[r2SCAN's bands fitted to HSE06's (with spin-orbit coupling)] Ba₃LaBi₃ (R3c), temperature: 900, bands: hse06, carriers: holes, doping: 19: band gap of the bands used, in HSE06 with spin-orbit coupling = 0.42 eV
[r2SCAN's bands fitted to HSE06's (with spin-orbit coupling)] Ag3Cu8AuO6 (C2/m), temperature: 600, bands: hse06, carriers: electrons, doping: 19: band gap of the bands used, in HSE06 with spin-orbit coupling = 1.79 eV
[r2SCAN's bands fitted to HSE06's (with spin-orbit coupling)] Co₃RhSn₃Ge₃Te₆ (R3̄), temperature: 300, bands: hse06, carriers: electrons, doping: 19: band gap of the bands used, in HSE06 with spin-orbit coupling = 0.92 eV
[r2SCAN's bands fitted to HSE06's (with spin-orbit coupling)] B₂O₃-II, temperature: 300, bands: hse06, carriers: electrons, doping: 19: band gap of the bands used, in HSE06 with spin-orbit coupling = 10.63 eV